First-principles data

DFT (r2SCAN) gives aluminum-site manganese (Mn_{Al}) in w-aluminum nitride a Mn local moment for q = 0 (PAW sphere) of 3.58 μ_B and a Mn local moment for q = -1 (PAW sphere) of 4.27 μ_B.
r²SCAN+rVV10 predicts that interstitial Mn in 2H-WSe2 (space group P63/mmc) (remark: a lower state may be missing) has a Mn local moment for q = 0 (PAW sphere) of 3.26 μ_B and a Mn local moment for q = -1 (PAW sphere) of 3.01 μ_B.
r²SCAN+rVV10 gives tungsten-site manganese (Mn_{W}) in 2H-tungsten disulfide (space group P63/mmc, no. 194) a Mn local moment for q = -2 (PAW sphere) of 2.89 μ_B.
DFT (r2SCAN) gives a manganese interstitial (Mn_{i}) in alpha-alumina (space group R-3c, no. 167) (remark: a lower state may be missing) a Mn local moment for q = +3 (PAW sphere) of 1.86 μ_B and a Mn local moment for q = +2 (PAW sphere) of 0.93 μ_B.